Compound  Symmetry  Case  Theory  Remark  Result
Nb₂CoIr₃  R3̄m  -  HSE06  doubtful: the cell isn't fully relaxed  V/N 15.2 Å3/atom
oxygen  Cmcm  -  rVV10  -  V/N 11.7 Å3/atom
Ag₂ScBO₄  I4̄  strained +2.4% in shear between [100] and [001]  PBEsol  without LO-TO splitting  ω_max(Γ) 847 cm⁻¹
VGaF6  R-3  -  CHGNet 0.3.0 (machine-learned potential)  without LO-TO splitting  ω_max(Γ) 545 cm⁻¹
CdMg3Se3Te  R3m  -  PBEsol  without LO-TO splitting  ω_max(Γ) 291 cm⁻¹
MgBeSn2As4  I-4  -  PET-OMAD-S (machine-learned potential)  -  lowest zone-centre optic mode frequency (negative when imaginary) 63.25 cm⁻¹
SiSn  P63mc  -  r2SCAN  -  V/N 27.2 Å3/atom
AgZn₂AlS₄  I4̄2m  -  PET-MAD-S 1.6 (machine-learned potential)  without LO-TO splitting  ω_max(Γ) 436 cm⁻¹
ordered Cs₂AuP₀.₅Sb₀.₅  Amm2  -  r²SCAN+D3(BJ)-ATM  -  directionally averaged hole effective mass (harmonic mean) 1.034 m0
Mo₂Si₂C  P6₃/mmc  -  PBEsol  -  lowest zone-centre optic mode frequency (negative when imaginary) 49.86 cm⁻¹; basal-plane resistivity due to electron-phonon scattering at 300 K 26.78 μΩ cm; phonon-limited electrical resistivity ρ_c at 300 K 54.93 μΩ cm; electron-phonon coupling strength λ 0.806; 300 K electron mean free path 3.466 nm
InGa₃BP₅  R3m  -  LDA  doubtful: the gap is so narrow that the bands may be inverted  average electron effective mass 0.22 m0
Ag2SnTe3  Cmc21  -  r2SCAN  doubtful: the gap is so narrow that the bands may be inverted  average electron effective mass 0.05 m0
Na4PdPtH4  Cmmm  -  r2SCAN  -  N(E) within ~0.2 eV of E_F 0.050 states/eV per atom
ordered CdSn₀.₅Si₀.₅P₂  I4̄  (110) in-plane biaxial strain of -2.4%  r2SCAN  -  lowest zone-centre optic mode frequency (negative when imaginary) 60.24 cm⁻¹; average electronic part of the relative permittivity 10.02; long-wavelength refractive index n_∞ averaged over polarisation directions 3.166
ordered Hg₀.₄Zn₀.₆S  R3m  -  PBEsol  -  average electron effective mass 0.09 m0
ordered BeTe₀.₇₅Se₀.₂₅  Amm2  (010) in-plane biaxial strain of +2%  PBEsol  -  calculated smallest valence-to-conduction band gap at the same k-point 1.629 eV
HfTaIn4  P4/mmm  -  r2SCAN  -  lattice parameter a 4.280 Å; lattice constant c 7.308 Å; crystal density 10.16 g/cc; mean NN distance 2.919 Å; smallest first-neighbour distance of tantalum 3.026 Å; maximum first-shell bond length around tantalum 3.084 Å
Zr₂SnPtS₈  P3m1  -  HSE12  -  calculated smallest valence-to-conduction band gap at the same k-point 2.271 eV
Rb3CrO3F3  R3  -  HISS  -  average electron effective mass 2.87 m0
Li2InGaSe4  I-4  +3% uniaxial strain along [001], other dimensions held  PBEsol  -  total energy per atom referenced to zero strain 3.432 meV atom⁻¹; longitudinal stress in uniaxial tension (+) or compression (−) 1.494 GPa
caesium hexachloroniobate(V)  R3̄  under 4 GPa pressure  PBEsol  -  calculated energy gap 1.99 eV
ordered Mg₀.₅Zn₀.₅S₀.₂₅Te₀.₇₅  Pmm2  with the lattice vectors of Mg₂Cd₂STe₃  r2SCAN  doubtful: two programs disagree under PBEsol  lowest zone-centre optic mode frequency (negative when imaginary) -32.87 cm⁻¹
Pd₉InSb₂  P3̄m1  strained +4.5% in shear between [0001] and [11̄00]  SevenNet-0 (machine-learned potential)  -  lowest zone-centre optic mode frequency (negative when imaginary) 24.43 cm⁻¹
InGaSSe  P3m1  +1.5% biaxial strain in the (0001) plane  HSE06+D3(BJ)  -  calculated energy gap 1.13 eV